Crystal, Symmetry, Theory, Remark, Mixing energy relative to Hf2RuZn and Nb2RuZn in the P4/mmm structure [meV/atom]
HfNb3Ru2Zn2, I4mm, GGA-PBEsol, doubtful: the cell and its end members may not have kept one structure, 38.01